First-principles data

La2Mn3ZnSi4 [No. 115], moments aligned ferromagnetically; GAM; calculated bandgap 0.00 eV
scheelite-type HfGeO4; HSE; calculated bandgap 6.26 eV
TaV7 [No. 139], shear strain of +3% between the [001] and [100] directions; GGA-PBEsol; calculated bandgap 0.00 eV
ScOBr [C2/m]; HSE06+D3(BJ); calculated bandgap 4.68 eV
Sr2As2O2S3 [No. 12]; DFT-LDA; calculated bandgap 1.05 eV
C3H5AuClN [No. 11], at a pressure of 2 GPa; r2SCANh; calculated bandgap 4.04 eV
ScRu2Co [P4/mmm]; DFT-LDA; calculated bandgap 0.00 eV
Ti2Mo5Co [Pmmm], +3% uniaxial strain along [100]; HSE; calculated bandgap 0.00 eV